Calculated properties

Q: What does optB86b-vdW give for In₃Te₄ in R3̄m, no. 166?
A: The energy of formation is -0.28 eV per atom.

Q: What does DD-r²SCANH with spin-orbit coupling give for ordered ZnSnSb₀.₅P₁.₅ in C2, no. 5?
A: The excess of the least direct gap over the band gap by DD-r2SCANH is 0.00 eV.

Task: estimate the DFT (r2SCAN) result for rhombohedral SnTe (elements: metals).
Answer: energy of the cheapest swap of two unlike atoms 1.65 eV

Task: estimate the DFT (r2SCAN) result for Fe₅B₆ in Cmmm, no. 65 (without spin polarization).
Answer: density 6.91 g/cm³, cohesive energy 5.52 eV/atom and states at Fermi level 0.83 per eV per atom